Calculated properties

| Crystal | Space group | System | Method | Result | expt. |
|---|---|---|---|---|---|
| tetragonal EuMg₂AgSi | I4mm, No. 107 | - | DFT (PBEsol) | D_calc 5.108 g/cc; avg. NN distance r_NN 2.729 Å; a 4.288 Å; lattice parameter c 11.90 Å; ⟨d⟩ from the Eu site to its 16 NNs 3.475 Å | - |
| ZnO | R3m | - | r2SCAN meta-GGA | D_calc 5.685 g/cc; avg. NN distance r_NN 1.976 Å; a 3.236 Å; lattice parameter c 23.59 Å; ⟨d⟩ from the Zn site to its 4 NNs 1.976 Å | ZnO (zincite, P63mc): density = 5.61 g/cm³ |
| tetragonal UAgP₂ | I4/mmm, No. 139 | - | DFT (PBEsol) | D_calc 9.796 g/cc; avg. NN distance r_NN 2.704 Å; a 3.832 Å; lattice parameter c 18.83 Å; ⟨d⟩ from the Ag site to its 8 NNs 2.701 Å | - |
| cubic Ti₆In₂C | Fm-3m, No. 225 | - | r2SCAN meta-GGA | D_calc 5.851 g/cc; avg. NN distance r_NN 2.320 Å; a 8.436 Å; ⟨d⟩ from the In site to its 12 NNs 2.983 Å | - |
| Ni4AgCu | Amm2 | - | r2SCAN meta-GGA | D_calc 9.485 g/cc; avg. NN distance r_NN 2.463 Å; a 4.123 Å; lattice constant b 7.893 Å; lattice parameter c 4.370 Å; ⟨d⟩ from the Ni site to its 12 NNs 2.552 Å | - |
| rhombohedral Cu₂CrBr₆ | R3, No. 146 | - | rev-vdW-DF2 | D_calc 4.812 g/cc; avg. NN distance r_NN 2.365 Å; a 6.525 Å; lattice parameter c 18.49 Å; ⟨d⟩ from the Br site to its 2 NNs 2.426 Å | - |
| monoclinic Na₂ScBiSe₂S₂ | P2/m, No. 10 | - | HSE06 hybrid DFT | D_calc 4.594 g/cc; avg. NN distance r_NN 2.756 Å; a 6.959 Å; lattice constant b 3.980 Å; lattice parameter c 7.221 Å; angle between the a and c axes of the conventional cell 109.3 degrees | - |
| tetragonal BaPbO₂ | P4/mmm, No. 123 | - | r2SCAN meta-GGA | D_calc 8.035 g/cc; avg. NN distance r_NN 2.671 Å; a 3.816 Å; lattice parameter c 5.342 Å; ⟨d⟩ from the Pb site to its 6 NNs 2.689 Å | - |
| tetragonal Ge₂Si | I4/mmm, No. 139 | - | r2SCAN meta-GGA | D_calc 4.982 g/cc; avg. NN distance r_NN 2.660 Å; a 4.444 Å; lattice parameter c 5.850 Å; ⟨d⟩ from the Ge site to its 10 NNs 2.906 Å | - |
| PdNi5 | C2/m | spins alternating (010) planes | DFT (PBEsol) | D_calc 9.959 g/cc; avg. NN distance r_NN 2.447 Å | - |
| hexagonal V₂MoZrN₄ | P-6m2, No. 187 | - | r2SCAN meta-GGA | D_calc 7.235 g/cc; avg. NN distance r_NN 2.119 Å; a 2.887 Å; lattice parameter c 10.97 Å; ⟨d⟩ from the Zr site to its 6 NNs 2.298 Å | - |
| monoclinic ScNb₄ | C2/m, No. 12 | - | r2SCAN meta-GGA | D_calc 7.366 g/cc; avg. NN distance r_NN 2.824 Å; a 14.06 Å; lattice constant b 4.760 Å; lattice parameter c 2.824 Å; angle between the a and c axes of the conventional cell 96.50 degrees | - |
| monoclinic Rh₂Pt₂Cu₃ | C2/m, No. 12 | - | r2SCAN meta-GGA | D_calc 13.93 g/cc; avg. NN distance r_NN 2.601 Å; a 11.37 Å; lattice constant b 2.702 Å; lattice parameter c 6.567 Å; angle between the a and c axes of the conventional cell 111.6 degrees | - |
| tetragonal Re₃Pt₁₂Ni | P4/mmm, No. 123 | - | r2SCAN meta-GGA | D_calc 20.50 g/cc; avg. NN distance r_NN 2.740 Å; a 3.921 Å; lattice parameter c 15.59 Å; ⟨d⟩ from the Ni site to its 12 NNs 2.761 Å | - |
| rhombohedral Ag₃TeO₃F₃ | R3, No. 146 | - | r2SCAN meta-GGA | D_calc 6.521 g/cc; avg. NN distance r_NN 2.060 Å; a 5.958 Å; lattice parameter c 13.82 Å; ⟨d⟩ from the Te site to its 3 NNs 1.856 Å | - |
| tetragonal CuAl₃P₂S₂ | P-4m2, No. 115 | - | HSE06 hybrid DFT | D_calc 2.866 g/cc; avg. NN distance r_NN 2.323 Å; a 3.809 Å; lattice parameter c 10.80 Å; ⟨d⟩ from the S site to its 4 NNs 2.316 Å | - |
| hexagonal Nb₃TiSi₂Sn₂ | P-6m2, No. 187 | - | r2SCAN meta-GGA | D_calc 6.757 g/cc; avg. NN distance r_NN 2.593 Å; a 3.630 Å; lattice parameter c 26.71 Å | - |
| SrLa2SnO6 | R-3 | - | HSE06 hybrid DFT | D_calc 6.135 g/cc; avg. NN distance r_NN 2.175 Å; a 6.118 Å; lattice parameter c 14.53 Å; ⟨d⟩ from the Sr site to its 6 NNs 2.473 Å | - |
| WAlO4 | Immm | at 5 GPa | r2SCAN meta-GGA | D_calc 7.633 g/cc; volume change -2.124 % | WAlO4 (C2/m) at ambient pressure: density = 7.69 g/cm³ (single crystal) |
| orthorhombic LiPt₄Ni₂Pd₂ | Imm2, No. 44 | - | r2SCAN meta-GGA | D_calc 14.80 g/cc; avg. NN distance r_NN 2.621 Å; a 3.812 Å; lattice constant b 8.136 Å; lattice parameter c 8.083 Å; ⟨d⟩ from the Li site to its 12 NNs 2.671 Å | - |
| rhombohedral In₆WO₁₂ | R-3, No. 148 | - | r2SCAN meta-GGA | D_calc 7.506 g/cc; avg. NN distance r_NN 2.024 Å; a 9.536 Å; lattice parameter c 8.973 Å; ⟨d⟩ from the In site to its 6 NNs 2.199 Å | a = 9.48, c = 8.941 Å (rhombohedral, powder, X-ray diffraction) |
| orthorhombic Sm₂FeGe₄ | Amm2, No. 38 | - | DFT (PBEsol) | D_calc 7.784 g/cc; avg. NN distance r_NN 2.573 Å; a 4.175 Å; lattice constant b 4.305 Å; lattice parameter c 15.36 Å; mean distance between the Sm site and its first-shell neighbors 3.161 Å | - |
| ScGa5B2N8 | P3m1 | - | HSE06 hybrid DFT | D_calc 5.265 g/cc; avg. NN distance r_NN 1.805 Å; a 3.091 Å; lattice parameter c 20.09 Å; ⟨d⟩ from the Ga site to its 4 NNs 1.919 Å | - |
| tetragonal Li₂MgTiS₄ | I-4, No. 82 | - | HSE06 hybrid DFT | D_calc 2.079 g/cc; avg. NN distance r_NN 2.334 Å; a 5.634 Å; lattice parameter c 10.79 Å; ⟨d⟩ from the Ti site to its 4 NNs 2.260 Å | - |